Simulation summary

transition-state theory on ωB97M-V//r2SCAN+rVV10 gives methoxo(methyl)bis(methylcyclopentadienyl)hafnium adsorbed on a full inhibitor layer of acetylacetone (enol) (bound by Hacac + OH* → C5H7O2* + H2O; 3.3 per nm²), less one molecule per cell, on a-HfO2 with a surface OH coverage of 6.7 per nm² (supercell area of 1.19 nm²) (remark: not checked against measurements; one patch of a glass that a learned potential made; with estimated vibrations) an Arrhenius activation energy for molecular desorption (250 °C) of 0.87 eV, a log10 of the molecular desorption rate constant in s⁻¹ at 150 °C of 8.4, a log10 of the molecular desorption rate constant in s⁻¹ at 250 °C of 10.4 and a log10 of the molecular desorption rate constant in s⁻¹ at 350 °C of 11.7.
PBE0-D3(BJ)//ωB97X-D3(BJ) gives the unimolecular decomposition of ClF3(g) to ClF2(g) and F(g) (remark: not checked against measurements) an energy required to break the bond at T = 0 K of 1.89 eV.
r2SCAN+rVV10 predicts that the band of the scissor of NH2 bonded to Si (9 modes per cell) on β-Si3N4(0001) with 6.0 NH2 and 6.0 NH per nm² (1.5 nm² cell) (remark: such values missed their lab check in r2SCAN+rVV10) has a min. harmonic freq. in the band of 1522 1/cm, a harmonic vibrational frequency of the band's highest mode of 1544 1/cm, an ω_harm for an E-field along the surface normal of 1544 1/cm and a harmonic wavenumber for an electric field parallel to the surface of 1522 1/cm.
r²SCAN gives Cu impurity at the Sigma 3 (111) symmetric tilt boundary about [1-10] in bcc Mo (most energetically favourable site, 1 impurity atom per 0.69 nm²) a nearest Mo neighbor distance of the Cu solute of 2.43 Å, a net atomic charge of the Cu solute (Bader) of -0.67 e and a Voronoi volume VV of solute Cu of 14.6 Å³.